Q: What does r2SCAN meta-GGA give for gold diffusing by the vacancy mechanism in niobium trialuminide (I4/mmm) (on Al's site, paired with a vacancy of Al)?
A: The Bader charge of Au in the lowest-energy configuration is -2.38 e, the m_Au, lowest-energy state is 0 Bohr magnetons, the ΔV_rel (ground state) is 0.7 Å^3, the shortest Au-Al distance in the lowest-energy state is 2.68 Å and the shortest Au-Nb distance in the lowest-energy state is 2.94 Å.